First-principles data

1. rock-salt indium phosphide (Fm-3m): PBE (remark: doubtful) average band velocity magnitude at E_F 7.098 10⁵ m/s
2. ordered Hf0.5Ti0.5Si (Cmmm), P = 20 GPa: r2SCAN (remark: doubtful) average band velocity magnitude at E_F 4.955 10⁵ m/s
3. ordered Zn0.5Mg0.5 (P4/mmm): PBEsol (remark: doubtful) average band velocity magnitude at E_F 11.84 10⁵ m/s
4. hcp cobalt (P63/mmc), +3.6% biaxial (0001) strain at constant perpendicular cell length: PBEsol (remark: doubtful) average band velocity magnitude at E_F 3.284 10⁵ m/s